Simulation summary

At the HSE06-D3//r²SCAN+rVV10 level, 2,2,6,6-tetramethyl-3,5-heptanedione (enol) adsorbed on amorphous SiO2 with 4.1 OH per nm² (molecular adsorbate, areal density 0.34 nm⁻²) (remark: the same calculation in r2SCAN+rVV10 missed its lab check; one small patch, and a learned potential made the glass; the surface is metastable, as it has a lower form) shows an adsorption energy (negative if bound) of -1.34 eV. At the RPA+rSE@PBEsol//r²SCAN+rVV10 level, HfCl4 adsorbed on β-Si3N4(0001) with 6.0 Cl and 6.0 NH per nm² (coverage 0.67 per nm², intact) (remark: not checked against measurements) shows an adsorption energy (negative if bound) of -0.34 eV. At the HSE06-D3//r²SCAN+rVV10 level, MgCp2 adsorbed on bare bixbyite Y2O3(111) (coverage 0.52 per nm², intact) (remark: not checked against measurements; partly dissociated, with a bond stretched by over 18%) shows an adsorption energy (negative if bound) of -2.50 eV. At the rev-vdW-DF2//r²SCAN+rVV10 level, atomic O adsorbed on fluorinated monoclinic ZrO2(-111), with 18.0 F per nm² (coverage 0.75 per nm²) (remark: not checked against measurements; the surface is metastable, as it has a lower form; a bond of the surface opens) shows an adsorption energy (negative if bound) of -2.10 eV and an adsorption energy (against half a free O2 molecule) of 0.98 eV.